GGA-PBE predicts that Ge2SeTe (space group R-3m) (at 1 GPa) has a dilatation ΔV/V of -1.797 %. GGA-PBE gives Hg₂Zn₅S₆Se (space group R3m, rhombohedral) (ε_biax = -2.25% in the (0001) plane) an atomic volume of 21.8 Å³/atom.